Computed values

Hf2TiSnO8 in P2 by r2SCAN => maximum zone-centre vibrational frequency of the computational cell 818.7 cm⁻¹
Cr5Te8 in C2/m by LDA (remark: doubtful) => average DOS within approximately ±0.4 eV of the Fermi level 0.487 states/eV per atom